Simulation summary

Pt5Cu [Cmmm]
functional: PET-OMat-S (machine-learned potential)
polycrystalline shear modulus in the Voigt-Reuss-Hill approximation: 65.78 GPa
VRH Young's modulus: 179.9 GPa
Poisson's ratio (Voigt–Reuss–Hill average): 0.368
longitudinal wave speed c_L in a polycrystal: 4.051 km/s
transverse sound velocity v_t of the polycrystalline aggregate: 1.854 km/s
Debye temperature from elastic constants: 252.1 K

Fe4Co3PtNi2 (010) [Amm2], 3.6 Å thick
functional: HSE
remark: doubtful: it includes the strain energy of another functional's geometry
surface formation energy: 1.91 J/m²

VTeSe4 [P-1]
functional: r²SCAN+D3(BJ)
average DOS within approximately ±0.4 eV of the Fermi level: 0.379 states/eV per atom

BaSr3Sb2O [I4mm], nitrogen-for-oxygen substitution, 1 out of 5
functional: r²SCAN+D3(BJ)
substitution energy E_sub: 5.10 eV

HfTe3 [P2_1/m], bismuth-for-hafnium substitution, 1 out of 8
functional: r²SCAN
remark: doubtful: it includes the strain energy of another functional's geometry
substitution energy E_sub: 3.31 eV

Pt3Cu4 [C2/m]
functional: r²SCAN
shortest interatomic contact: 2.548 angstrom

Ba3In2Ge4 [C2/m]
functional: DFT-LDA
average DOS within approximately ±0.2 eV of the Fermi level: 0.151 states/eV per atom

Al5S8 [F-43m], (001) surface, 14.7 Å film
functional: optB88-vdW
average DOS within approximately ±0.2 eV of the Fermi level: 0.373 states/eV per atom

Hf2Se3Te [P3m1], neutral tellurium-on-selenium antisite (site 6 of 6), supercell size: 36 atoms, reference: pure elements
functional: r²SCAN+D3(BJ)
defect formation enthalpy ΔH_f: 0.93 eV

Nb3B4 [C2/m], hafnium-for-niobium substitution (7-fold site), 1 out of 15
functional: GGA-PBEsol
substitution energy E_sub: -0.16 eV

RuCu5 [C2/m]
functional: r²SCAN
average DOS within approximately ±0.4 eV of the Fermi level: 0.497 states/eV per atom

KMoPO5Cl [P4/nmm], (100) surface, 6.4 Å film
functional: GGA-PBEsol
maximum site-projected spin moment: 0.455 μB